First-principles data

Crystal	Symmetry	System	Method	Result
tetragonal Co2NiPd	No. 129	-	PBEsol+SOC	density of states within about 0.2 eV of the Fermi energy 1.104 states/eV per atom; largest atomic spin magnetic moment 1.805 μB; magnitude of the largest atomic orbital magnetic moment 0.089 μB
IrCo2	Fd-3m	-	HSE	density of states within about 0.2 eV of the Fermi energy 0.349 states/eV per atom; spin polarization near the Fermi level -37.25 %; largest atomic spin magnetic moment 2.118 μB
orthorhombic Ba2CuO3	No. 71	-	SCAN	density of states within about 0.2 eV of the Fermi energy 0.114 states/eV per atom
orthorhombic Mg2Pt4B	No. 65	at p = 12 GPa	r²SCAN	density of states within about 0.2 eV of the Fermi energy 0.271 states/eV per atom